DFT-PBEsol gives O on P's site in zinc-blende InP (F-43m) (neutral, 1 unpaired electron) an O–In distance to the 4 nearest In neighbors of 2.31 Å and an O–In bond-stretching stiffness for each of the 4 In atoms closest to O of 2.4 eV/Å².